Computed values

[HSE06-D3(BJ)//r²SCAN+rVV10] fluorinated monoclinic ZrO2(-111), with 18.0 F per nm², reaction ZrH3* + F* + H2(g) → ZrH4* + HF(g) at a top Zr atom (originally bonded to already come out onto the surface, 6.4 Å from its site, and has 6 F), in a rebuilt form of the surface, 1.33 nm² cell (remark: not checked against measurements; includes a rearrangement of the surface; the surface has many rebuilt forms, and lower ones may exist; the surface is metastable, as it has a lower form): ΔE_uptake of the ligand = 1.91 eV
[r²SCAN on r²SCAN+rVV10 geometries] α-cristobalite SiO2(101) with 4.9 single silanols per nm², C atom (in C6H18N3Si; bonded to 3 H and N; one of 6 alike) of the adsorbed product of the step O-H* + SiH(NMe2)3 → O-Si(NMe2)3* + H2, coverage 0.61 per nm² (remark: the product may have lower forms): C Bader charge (ground state) = 0.42 e, final-state partial charge on C from Bader analysis, including the charge of the core hole = -0.72 e, increase in the adsorbate's Bader electron population with the core hole (an overestimate of the charge transfer) = 0.06, highest minus lowest initial-state C 1s core-level shift (CLS) among like atoms = 0.31 eV
[rev-vdW-DF2] F-covered TiN(100) surface with N/Ti termination (atomic F adlayer), 1.07 nm² surface supercell: work function at a coverage of 0.9 per nm² = 3.74 eV, layer-averaged Bader charge of the adsorbates at a surface density of 0.9 nm⁻² = -0.68 e, work function at a coverage of 3.7 per nm² = 5.25 eV, layer-averaged Bader charge of the adsorbates at a surface density of 3.7 nm⁻² = -0.64 e, work function at a coverage of 5.6 per nm² = 6.02 eV, layer-averaged Bader charge of the adsorbates at a surface density of 5.6 nm⁻² = -0.61 e
[scalar-relativistic ωB97M-V] In–Pb pair (neutral atoms, isolated), lowest-lying state found, classical elastic scattering, repulsive part of the interaction, vs. relative kinetic energy (remark: not checked against measurements): momentum transfer cross-section σmt at a collision energy of 100 eV = 5.89 Å², momentum transfer cross-section σmt at a collision energy of 300 eV = 3.91 Å², momentum transfer cross-section σmt at a collision energy of 1000 eV = 2.27 Å², momentum transfer cross-section σmt at a collision energy of 3000 eV = 1.27 Å²
[RPBE on rescaled PBEsol geometries] copper (Fm-3m, #225), aluminum as a solute on the (111) face, unreconstructed stepped (332) slab, type-B close-packed step edge with a triangular microfacet, terraces 11.7 Å across, 7.6 Å of step per Al impurity, with Al on an outermost-layer Cu site at the centre of the terrace taken as zero (remark: not checked against measurements; sensitive to the k-mesh): relative energy of the solute on a step-edge Cu lattice site = 0.12 eV, E_site (solute replacing top-layer Cu at the step foot) = 0.03 eV, site energy of the solute adsorbed at the step, with a bulk reservoir for the extra copper atom = 0.58 eV, energy of the terrace adatom site, with the extra Cu atom at its bulk chemical potential = 1.23 eV
[r²SCAN+rVV10 with HSE06 band edges] orthorhombic germanium selenide, Ni_i (remark: a lower state may be missing; less sure for a partly filled d or f shell; a charge may not be stable): double donor level (2+/1+) above Ev = 0.15 eV, double donor level (2+/1+) below Ec = 1.20 eV
[ωB97M-V//ωB97X-D3(BJ)] gaseous ZrCl(NH2)2⁻, anion of: diamidochlorozirconium: GS spin multiplicity = 1
[LAK with a full core hole on r²SCAN geometries] amorphous InGaZnO4, O atom (of a hydroxyl; neighbours Ga at 1.89 Å (which has 4 O), Zn at 2.01 Å (5 O); H at 0.971 Å; 0.97 Å from the defect) at interstitial H (charge +1; as a hydroxyl; nearest metals Zn at 2.2 Å, Ga at 2.4 Å, In at 2.7 Å, Ga at 2.8 Å and In at 2.9 Å), 1 eV broadening, energy scale calibrated to ZnO's measured peak (remark: such values missed their lab check; a learned potential made the glass): O K-edge absorption onset at a cross section of 0.25 Mb = 533.53 eV, E_centroid (O K-edge XAS, 528–548 eV) = 539.37 eV, photon energy of the 1st of 2 absorption maxima at the oxygen K edge = 536.7 eV, O K-edge absorption peak energy (2nd of 2 peaks) = 544.1 eV
[DD-PBE0] interstitial O2 in amorphous In-Zn-O (In:Zn = 5:1), at a site beside a void where it rests at charge 0 as a triplet O2 molecule, with O bonded to In at 2.64 Å, and O bonded to In at 2.47 Å, Fermi level at the conduction band minimum, against O2 gas (remark: a learned potential made the glass; not checked against measurements, and a related check on crystals missed; without dispersion; one site in one model; includes a lasting rearrangement of the glass): charged-state formation energy (q = -2) = -0.08 eV
[ωB97M-V/SMD//B3LYP-D4] Ge-Ge scission by H2O(l) (Ge model cluster: GeH(GeH3)2-GeH3), direct mechanism in pure water, no adduct, 3 extra explicit H2O (remark: this method missed its lab check; the change with temperature is unreliable; rough, as its top isn't a saddle; ωB97M-V's barriers for Ge and SiGe are far above those from measured etch rates): ΔG‡ at 80 °C (maximum rise in G from the reactants or any prior minimum) = 184.2 kJ mol⁻¹, common logarithm of the transition-state theory (TST) rate per bond per second in pure water at 80 °C = -14.4, ΔG‡ at 160 °C (maximum rise in G from the reactants or any prior minimum) = 195.3 kJ mol⁻¹, common logarithm of the transition-state theory (TST) rate per bond per second in pure water at 160 °C = -10.6
[scalar-relativistic CCSD(T)] C–Y pair (neutral atoms, isolated), zero of energy at infinitely separated atoms, lowest electronic state obtained (remark: not checked against measurements): E_int at R = 0.125 Å = 10893.1 eV, E_int at R = 0.15 Å = 7856.8 eV, E_int at R = 0.2 Å = 4571.1 eV, E_int at R = 0.25 Å = 2967.3 eV, E_int at R = 0.3 Å = 2001.6 eV, E_int at R = 0.35 Å = 1374.8 eV
[ωB97M-V//PBE0-D3(BJ)] gas-phase reaction SO2Cl2 → SOCl2 + O (remark: not checked against measurements): DH_298 (bond dissociation enthalpy) = 389.7 kJ mol⁻¹, Gibbs free energy of reaction at 298 K and 1 bar = 343 kJ mol⁻¹, Gibbs free energy of reaction at 500 K and 1 bar = 311 kJ mol⁻¹, Gibbs free energy of reaction at 700 K and 1 bar = 279 kJ mol⁻¹
[B2GP-PLYP-D3(BJ)//ωB97X-D3(BJ)] the gas-phase ion-pair formation e⁻ + SiMe2F → SiMeF⁺ + CH3⁻ + e⁻ (remark: not checked against measurements): thermodynamic threshold energy at 0 K = 11.09 eV
[HSE06 on r²SCAN geometries] amorphous In-Ga-O with In:Ga = 1:1, O atom (bonded to 1 In and 2 Ga; 2.81 Å from the defect) at an O vacancy holding one H (charge -1; as H on metal; the missing O was bonded to 1 In and 2 Ga; nearest metals Ga at 1.9 Å, Ga at 2.1 Å, In at 2.2 Å, In at 3.5 Å and Ga at 3.7 Å) (remark: such values missed their lab check; a learned potential made the glass; metals trap two of the electrons, and in HSE06 such forms are almost never as stable as charge +1): nuclear quadrupole coupling constant C_Q of ¹⁷O = 5.28 MHz
[scalar-relativistic Hartree-Fock] Ga–Br pair (neutral atoms, isolated), lowest-lying state found, classical elastic scattering, repulsive part of the interaction, vs. relative kinetic energy (remark: not checked against measurements): momentum transfer cross-section σmt at a collision energy of 100 eV = 3.98 Å², momentum transfer cross-section σmt at a collision energy of 300 eV = 2.44 Å², momentum transfer cross-section σmt at a collision energy of 1000 eV = 1.37 Å², momentum transfer cross-section σmt at a collision energy of 3000 eV = 0.710 Å²
[HSE06 on r²SCAN geometries] silicon carbide (P6_3mc, #186), B_C at the C core of the basal-plane 90° Shockley partial dislocation, 4H polytype, Burgers vector 1/3⟨1-100⟩, line along ⟨11-20⟩, glide plane (0001), core structure: glide set, with the single-period reconstruction, one defect per 12.3 Å of line (remark: the same calculation in r2SCAN missed its lab check in Si): dislocation binding energy for a Fermi level 0.51 eV above the valence band maximum, positive if attractive = 2.16 eV, dislocation binding energy for a Fermi level 2.61 eV above the valence band maximum, positive if attractive = 1.09 eV
[optB86b-vdW on r²SCAN geometries] Ti2AlC (P63/mmc), Ru migration by the vacancy mechanism, on Al's site, paired with a vacancy of Al (remark: the same calculation in r2SCAN missed its lab check; a lower path may be missing; diffusion in real samples may be far faster): Ea for diffusion, equilibrium cv, vs. bulk Al = 3.55 eV
[LAK on r²SCAN geometries] amorphous indium gallium zinc oxide with an atomic ratio of In:Ga:Zn = 10:1:1, O atom (bonded to 2 In and 1 Ga; 2.80 Å from the defect) at interstitial H (charge -1; as a hydroxyl; nearest metals In at 2.6 Å, Ga at 2.7 Å, In at 2.7 Å, In at 3.1 Å and Zn at 3.2 Å) (remark: such values missed their lab check; a learned potential made the glass; metals trap two of the electrons, and in HSE06 such forms are almost never as stable as charge +1; includes a lasting rearrangement of the glass): nuclear quadrupole coupling constant C_Q of ¹⁷O = 4.93 MHz
[r²SCAN+rVV10] fluorinated m-HfO2(001) (7.6 bridging F nm⁻²) after exchange of 5.7 O nm⁻² for 2 F apiece, surface unit cell of 1.05 nm² (remark: the starting surface has a lower form): avg. Bader partial charge, added F on 1 Hf = -0.67 e, mean bonded F-Hf interatomic distance, added F attached to 1 Hf = 1.886 angstrom
[GGA-PBEsol] monoclinic (P21/c) ZrO2 with Al on 12.5% of the cation sites and F on 6.25% of the anion sites, stress-free, one quasi-random Zr28Al4O60F4 cell (remark: not checked against measurements): ⟨ε∞⟩ = 4.95
[r²SCAN-D4//ωB97X-D3(BJ)] gas-phase ion-pair formation e⁻ + SiMe2(OEt) → SiMe2⁻ + OEt⁺ (rearranged) + e⁻ (remark: not checked against measurements): thermodynamic threshold energy at 0 K = 9.61 eV
[LAK on r²SCAN geometries] amorphous In-Zn-O with In:Zn = 1:3, O atom (bonded to 1 In and 3 Zn; 3.06 Å from the defect) at an O vacancy holding one H (charge -1; as H on metal; the missing O was bonded to 1 In and 3 Zn; nearest metals In at 1.4 Å, Zn at 1.8 Å, Zn at 2.1 Å, Zn at 2.7 Å and Zn at 3.3 Å) (remark: such values missed their lab check; a learned potential made the glass; it may ionize in a larger cell; metals trap two of the electrons, and in HSE06 such forms are almost never as stable as charge +1): nuclear quadrupole coupling constant C_Q of ¹⁷O = -1.41 MHz
[r²SCAN+rVV10] otherwise adsorbate-free Si(001)-(2×1), reaction AsH2* → AsH* + H* (decomposition of an adsorbed fragment; the group's H moves to a surface Si atom that is bonded to its site, and its As atom bonds to a surface Si atom that is bonded to its site) at neighbouring atoms of two dimers in one row (Si-AsH2 and Si-H), surface cell area 2.36 nm² (remark: this method missed its lab check on barriers; a state with two lone dangling bonds may have a lower, spin-polarized form; the reference surface isn't in its lowest form): E_act = 0.47 eV, reverse barrier height Eb,rev = 0.91 eV
[transition-state theory on HSE06-D3(BJ)//r²SCAN+rVV10] β-Si3N4(0001) with surface group densities of 6.0 nm⁻² (OH) and 6.0 nm⁻² (NH), reaction O-H* + HfCl4 → O-HfCl3* + HCl, A = 1.50 nm², P = 10 Pa (remark: r2SCAN+rVV10 missed its lab check on sticking probabilities; a lower path may exist; includes a surface proton's move; the slab has a lower form): log₁₀ of the net reaction rate per surface site (s⁻¹) at 150 °C, side reactions ignored = -7.1, log₁₀ of the net reaction rate per surface site (s⁻¹) at 250 °C, side reactions ignored = -3.4, log₁₀ of the net reaction rate per surface site (s⁻¹) at 350 °C, side reactions ignored = -1.7, log₁₀ of the net reaction rate per surface site (s⁻¹) at 450 °C, side reactions ignored = -1.5